Computed values

| Crystal | Space group | Case | Method | Remark | Result | measured |
|---|---|---|---|---|---|---|
| hexagonal Rh6TmSi4 | P-6m2 | - | r2SCAN | - | average volume per atom 14.3 A^3/atom | - |
| monoclinic V5CuO12 | C2 | - | r²SCAN+U | the magnetic order is undecided | maximum local magnetic moment 1.45 μ_B; magnetization 0.10 T; energy change from FM to the most stable non-FM ordering 1 meV per magnetic atom | - |
| monoclinic Bi4Zn2Sr3 | C2/m | (20-1) slab | r²SCAN+rVV10 | - | WF 2.73 eV | - |
| chalcopyrite magnesium germanium arsenide | - | - | Boltzmann equation in r²SCAN | - | coherence fraction κC/(κP + κC) at 300 K from r2SCAN BTE calculations 0.97 %; κL anisotropy (max/min) at 300 K from the r²SCAN phonon BTE 1.12; worst-direction phonon thermal conductivity kph at 300 K (Boltzmann transport, r2SCAN) 15.24 W/m·K; average frequency-normalised phonon broadening at 300 K at the r2SCAN level 0.6 %; Tr(κL)/3 (r2SCAN, T = 300 K) 15.85 W/m·K | - |
| TaMo2Be2 | P4/mbm | - | r2SCAN | - | net magnetization 0.00 Bohr magnetons per atom | - |
| orthorhombic Ru2Si | Pnma | - | r2SCAN | - | enthalpy of formation -0.40 eV per atom | - |
| orthorhombic NiTmSi2 | Cmcm | - | r2SCAN | 4f moments left out | net magnetization 0.00 Bohr magnetons per atom | - |
| monoclinic MgNa2GeTe4 | C2 | - | r²SCAN+rVV10 | - | net magnetization 0.00 Bohr magnetons per atom | - |
| orthorhombic CdPb3Se4 | Cmmm | - | r²SCAN+rVV10 | - | ρ 7.95 g/cm³; E_hull (compound itself excluded from the hull) 38 meV/atom; cohesive energy Ec 3.31 eV per atom | - |
| BaBi2O4 | C2/m | gap: own, wavelength: 532, pitch: 239, height: 266 | r²SCAN, with independent particles | - | film n at 532 nm 2.23; film k at 532 nm 0.00 | - |
| hexagonal BaTiO3 | P63/mmc | - | HSE06 | - | calculated smallest direct band-gap energy Eg,dir 3.36 eV; ρ 5.92 g/cm³; E_hull (compound itself excluded from the hull) 5 meV/atom | density 5.806 g/cm³ (hexagonal); BaTiO3 (P4mm): smallest direct gap 3.05 eV (298 K, optical absorption) |
| shirokshinite (Mg2NaKSi4O10F2) | - | - | r2SCAN | - | phononic thermal conductivity κph parallel to the crystallographic a axis at 300 K from the BTE at the r2SCAN level 11.44 W/m·K; lattice thermal conductivity along the b axis at 300 K (BTE, r2SCAN) 11.50 W/m·K; c-axis κ_lat at 300 K from first-principles Boltzmann transport (r²SCAN) 1.32 W/m·K; phonon MFP at 50% of cumulative κL at 300 K from the Boltzmann transport equation with r2SCAN 9.7 nm; average lattice thermal conductivity κL at 300 K without isotope scattering (Boltzmann transport equation, r2SCAN) 8.00 W/m·K; four-phonon (4ph) share of scattering among the phonons responsible for heat transport at 300 K from the Peierls–Boltzmann equation in r2SCAN 16.1 % | - |
| orthorhombic GaCu5Pd2 | Pbam | - | r2SCAN | - | ρ 9.84 g/cm³; E_hull (compound itself excluded from the hull) 23 meV/atom; cohesive energy Ec 4.04 eV per atom; N(EF) 0.21 per eV per atom | - |
| cubic Mg3SbN | Pm-3m | - | r2SCAN | - | ρ 4.23 g/cm³; E_hull (compound itself excluded from the hull) -37 meV/atom; cohesive energy Ec 3.25 eV per atom | - |
| rock-salt LuTe | Fm-3m | - | r2SCAN | - | enthalpy of formation -1.23 eV per atom | - |
| orthorhombic Sn2Ni3 | - | (102) slab, spin-unpolarized | r2SCAN | - | WF 4.58 eV | - |